Computed values

crystal & symmetry & functional & calculated energy gap for one spin direction [eV] \\
\hline
Ba$_4$Sc$_3$O$_{10}$ & I4/mmm & HSE06 & 5.82 \\
Cs$_3$Eu$_4$Cl$_{12}$ & Im$\bar{3}$ & HSE06 & 6.86 \\
PtAlRhO$_6$ & P$\bar{3}$1c & HSE06 & 2.89 \\
KNpS$_3$ & Pm$\bar{3}$m & HSE06 & 3.39 \\